Simulation summary

Q: What does GGA-PBE give for the (100) surface of Pt3In5Ga in I-4m2 (4.5 Å film)?
A: The vacuum work function is 4.28 eV.

Q: What does DFT-LDA give for the (001) face of pyrite-type copper diselenide (12.1 Å film)?
A: The vacuum work function is 5.13 eV.

Q: What does GGA-PBEsol give for the (112̄0) face of Co₃Ge₂ (cobalt germanide) in No. 187 (5.8 Å film)?
A: The vacuum work function is 4.90 eV.

Task: estimate the r2SCAN meta-GGA result for the (100) face of thorium digermanide in No. 65 (4.0 Å film).
Answer: vacuum work function 4.86 eV